Calculated properties

When the gas-phase dissociative ionization e⁻ + W(CO)4(PMe3) → W(CO)3(PMe3) + CO⁺ + 2 e⁻ is calculated with B2GP-PLYP-D3(BJ)//ωB97X-D3(BJ) (remark: not checked against measurements), the thermochemical reaction threshold ΔE(0 K) is 16.10 eV. We ran r2SCAN-D4//ωB97X-D3(BJ) on the gas-phase dissociative electron attachment e⁻ + MgCpPh → MgPh⁻ + Cp (remark: not checked against measurements) and found that its thermochemical reaction threshold ΔE(0 K) is 2.44 eV. We ran CCSD(T)//ωB97X-D3(BJ) on the gas-phase dissociative electron attachment e⁻ + SnCl4(PH3) → SnCl3(PH3)⁻ (as loosely held pieces) + Cl (remark: not checked against measurements) and found that its thermochemical reaction threshold ΔE(0 K) is -0.68 eV. We ran CCSD(T)//ωB97X-D3(BJ) on the gas-phase dissociative electron attachment e⁻ + Ni(CO)3(PH3) → Ni(CO)2(PH3)⁻ + CO (remark: not checked against measurements; some of this molecule's thresholds have a large triples correction) and found that its thermochemical reaction threshold ΔE(0 K) is 0.79 eV.